First-principles data

CrAlGeO₆ (space group P4₂nm, No. 102) by HSE06 -> calculated smallest direct gap 1.01 eV
LaCa₂NaS₄ (space group P2/m, No. 10) by HSE06 -> calculated smallest direct gap 2.55 eV, calculated E_gap with SO coupling 2.53 eV
ErYO₄H₂ (space group Pm, No. 6) by HSE06 (remark: 4f levels left out) -> calculated smallest direct gap 5.80 eV
PuAgFrS₃ (space group Cmcm, No. 63) by HSE06 -> calculated smallest direct gap 1.47 eV
Mn₃Si₂Se₆ (space group P3̄1c, No. 163) by HSE06 -> calculated smallest direct gap 2.39 eV
C₁₅H₁₀BF₂NO (space group P1̄, No. 2) by r²SCAN+rVV10 -> calculated smallest direct gap 2.16 eV
Sr₄BaO₅ (space group C2/m, No. 12) by GW (G0W0@r²SCAN) -> calculated smallest direct gap 5.17 eV, renormalisation factor Z at the valence-band maximum 0.76, quasiparticle renormalization factor Z at the CBM 0.85, calculated E_gap with SO coupling 5.08 eV, calculated minimum direct band gap with spin-orbit coupling 5.13 eV
TiCu₃Cl₂F₆ (space group C2/m, No. 12) by HSE06 -> calculated smallest direct gap 0.33 eV
V₂EuCa₂O₈ (space group R3̄m, No. 166) by HSE06 -> calculated smallest direct gap 1.36 eV
Na2S2O6 (space group P-31m) by HSE06 -> calculated smallest direct gap 6.53 eV, calculated E_gap with SO coupling 6.53 eV
HgCsAsCl₆ (space group P312, No. 149) by HSE06 -> calculated smallest direct gap 4.01 eV, calculated E_gap with SO coupling 3.81 eV, calculated minimum direct band gap with spin-orbit coupling 4.00 eV
VNbO₅ (space group P2₁/c, No. 14) by r2SCAN -> calculated smallest direct gap 2.44 eV
C₁₃H₉BrN₂O₂ (space group P2₁, No. 4) by HSE06 -> calculated smallest direct gap 2.89 eV, calculated E_gap with SO coupling 2.82 eV
AgB₄O₆F (space group C2, No. 5) by HSE06 -> calculated smallest direct gap 5.51 eV, calculated E_gap with SO coupling 5.40 eV, calculated minimum direct band gap with spin-orbit coupling 5.40 eV
Ba₃Se₂S (space group P3̄m1, No. 164) by HSE06 -> calculated smallest direct gap 3.07 eV, calculated E_gap with SO coupling 2.73 eV, calculated minimum direct band gap with spin-orbit coupling 2.93 eV
ULa₂K₂Se₆ (space group C2/m, No. 12) by HSE06 -> calculated smallest direct gap 2.67 eV